We ran r2SCAN+rVV10 on tetragonal AgAlCl₄ (silver tetrachloroaluminate) [I4̄] and found that its electron DOS effective mass is 0.46 m_0, its electron effective density of states (Nc) at 300 K is 7.7e+18 per cm³, its splitting between the lowest and second-lowest conduction bands is 2.00 eV, its hole effective mass is 5.8 m_0, its hole DOS mass mdh is 8.4 m_0 and its effective density of states in the valence band at 300 K is 6.1e+20 per cm³. When tetragonal Zr₄CoSi (zirconium cobalt silicide) [P4/mcc] is calculated with r2SCAN meta-GGA, the unscreened intraband plasma energy is 2.56 eV, the smallest eigenvalue of the unscreened plasma frequency tensor is 2.29 eV, the lowest plasmon energy ħω_pl is 16.92 eV, the plasmonic quality factor −ε1/ε2 at 633 nm is 0.10, the solar absorptance αs (opaque) is 41 % and the light transmittance τv of a 10 nm layer is 23 %. We ran r2SCAN meta-GGA on tetragonal Pd₉Ga₂Te (palladium gallium telluride) [P4/mmm] and found that its imaginary part of the interband dielectric function at 3 eV is 13 and its imaginary part of the interband dielectric function at 5 eV is 5.5. We ran r2SCAN+rVV10 on monoclinic Ba₂SmUS₆ (barium samarium uranium sulfide) [P2₁/c] (remark: 4f levels left out) and found that its calculated smallest direct gap is 1.40 eV and its calculated E_gap with SO coupling is 1.17 eV. We ran r2SCAN meta-GGA on hexagonal Na-La-Ce-Sn compound Na₂LaCeSn₂ [P6̄m2] and found that its absolute value of the spin moment μS at the Ce site (SOC included) is 1.03 μB. We ran r2SCAN meta-GGA on orthorhombic Ni-Pd-Ga compound NiPdGa [Pnma] and found that its width of the energy range where the principal components of Re ε differ in sign is 0.00 eV and its interband ε2 averaged over 800–2500 nm is 39. We ran r2SCAN shifted to the HSE06 gap on tetragonal YbHCl [P4/nmm] and found that its long-wavelength index of refraction is 2.13, its high-frequency dielectric constant is 4.56, its optical constant n at 589 nm is 2.27, its long-wavelength birefringence is 0.068, its birefringence Δn at 589 nm is 0.110 and its direct-transition absorption onset at α = 1 × 10⁴ cm⁻¹ is 2.63 eV. When C17H15BrO3 [P-1] is calculated with r2SCAN+rVV10, the mean C Bader volume is 10.0 Å^3, the mean H Bader volume is 6.1 Å^3, the mean O Bader volume is 15.0 Å^3 and the mean Br Bader volume is 34.0 Å^3. When rhombohedral C₁₆H₁₂I₂ [R3̄m] is calculated with r2SCAN+rVV10, the Pugh ratio (K/G) is 1.43, the longitudinal sound velocity is 3.19 km s⁻¹, the S-wave velocity VS is 1.92 km s⁻¹, the Debye sound velocity vD is 2.12 km s⁻¹, the ΘD is 283 K and the κ_min is 0.78 W/m·K. When Sc12RuAl3 [P4/mmm] is calculated with r2SCAN meta-GGA, the mean Sc Bader volume is 16.0 Å^3, the mean Ru Bader volume is 36.2 Å^3 and the mean Al Bader volume is 36.9 Å^3. When tetragonal Ba-Pt-In compound Ba₅Pt₂In [I4/mcm] is calculated with r2SCAN meta-GGA, the log-log slope of magnetic moment versus volume is 0.79 and the bulk modulus under hydrostatic loading is 26.7 GPa. When orthorhombic Sc-Zn compound ScZn₃ [Pnma] is calculated with r2SCAN meta-GGA, the n(Sc 3d) per atom summed over filled states is 2.3, the band center ε_3d − EF of occupied Sc states is -1.62 eV, the n(Zn 3d) per atom summed over filled states is 10 and the band center ε_3d − EF of occupied Zn states is -7.43 eV.